Simulation summary

A sheet of PbSnSe2 (two layers, turned 180°, Pb over Se) was studied in LDA (remark: doubtful), where its electron work function equals 5.47 eV. Within r2SCAN+D3(BJ), a 2D sheet of HfBiTe (bilayer, 0° twist, Te atop Te) (remark: doubtful) is found to have an electron work function of 4.66 eV. Within LDA, a 2D sheet of CoSe (bilayer, 180° twist, Se on top of Se) is found to have an electron work function of 4.39 eV. Within rev-vdW-DF2, a 2D sheet of In2O (bilayer, 0° twist, In atop O) is found to have an electron work function of 4.50 eV. Within LDA, a 2D sheet of Ni2SnTe2 (bilayer, one layer rotated by 180°, Te directly above Ni) is found to have an electron work function of 5.07 eV. A 2D sheet of Ni3GaTe2 (bilayer, 180° twist, Te on top of Te) was studied in r2SCAN+D3(BJ), where its electron work function equals 4.37 eV. Within HSE03, a 2D sheet of MnSeTe (bilayer, 180° twist, Se on top of Se) (remark: doubtful) is found to have an electron work function of 4.84 eV. Within MS-B86bl, a 2D sheet of Ni3GeTe2 (bilayer, 180° twist, Te on top of Te) is found to have an electron work function of 4.14 eV.